Calculated properties

Compound	Case	Functional	Remark	Result
α-cristobalite SiO2(101) with 4.9 single silanols per nm²	C atom (in C6H17HfN2; bonded to 2 H, N and C; one of 2 alike) of the adsorbed product of the step O-Hf(NEtMe)3* + H2 → O-HfH(NEtMe)2* + HNEtMe (earlier: Hf(NEtMe)4 binds at O-H and loses NEtMe as HNEtMe), coverage 0.61 per nm²	r²SCAN+rVV10	the product may have lower forms	bond length d(C-H) 1.10 Å; bond length d(C-N) 1.46 Å; length of the C–C bond 1.52 Å; height relative to the topmost heavy atom of the surface before adsorption 2.0 Å
H_i in a melt-quenched a-InGaZnO4 model, dT/dt = -3 K/ps during the quench	-	hybrid DFT (HSE06)	a learned potential made the glass; not checked against measurements; some of its traps are shallow in r2SCAN, and may ionise in a larger cell	between-site standard deviation of EOH − E_hydride (charge state -1, OH adjacent to two trapped electrons) 0.35 eV